Computed values

We ran PBEsol+DMFT on tetragonal ScTi2Cr3 [P4/mmm] (+3.6% biaxial strain in the (001) plane, other dimensions held) and found that its largest lasting moment of a d shell in the paramagnet is 3.052 μB and its largest instantaneous moment of a d shell is 3.401 μB.
When orthorhombic Fe4Co3Pt2 [Imm2] is calculated with PBEsol+DMFT, the largest lasting moment of a d shell in the paramagnet is 2.175 μB and the largest instantaneous moment of a d shell is 2.583 μB.
We ran PBEsol+DMFT on tetragonal CoPt4Ni3 [I4/mmm] (at 1.5 GPa) and found that its largest lasting moment of a d shell in the paramagnet is 1.362 μB, its largest instantaneous moment of a d shell is 1.830 μB and its mass enhancement of the quasiparticles is 2.012.
We ran PBEsol+DMFT on tetragonal NbCrN [P4/nmm] and found that its largest lasting moment of a d shell in the paramagnet is 0.112 μB, its largest instantaneous moment of a d shell is 1.909 μB and its mass enhancement of the quasiparticles is 1.217.